First-principles data

## low-density amorphous structure of InGaZnO4 at 5.24 grams per cubic centimetre, O atom (bonded to 1 In, 1 Ga and 1 Zn; 3.00 Å from the defect) at interstitial H (charge +1; as a hydroxyl; nearest metals Zn at 2.4 Å, In at 2.6 Å, Zn at 2.6 Å, Zn at 2.8 Å and In at 2.9 Å)
DFT (r2SCAN) results
remark: such values missed their lab check; a learned potential made the glass
nuclear quadrupole coupling constant C_Q of ¹⁷O: 4.90 MHz
quadrupolar asymmetry: 0.29